First-principles data

| crystal | method | remark | log10 of the forward rate constant in s⁻¹ (200 °C) | log10 of the forward rate constant in s⁻¹ (300 °C) | log10 of the forward rate constant in s⁻¹ (400 °C) | log10 of the backward rate constant in s⁻¹ (300 °C, per site at unit coverages) |
|---|---|---|---|---|---|---|
| surface reaction SiI2CH3* → CH3* + SiI2* on the Si termination of HfSi(210) indexed with b < c < a | harmonic transition-state theory on r²SCAN+rVV10//rev-vdW-DF2 | the same calculation in rev-vdW-DF2 missed its lab check on barriers; only an estimate, as no saddle converged | -9.3 | -5.3 | -2.5 | 0.9 |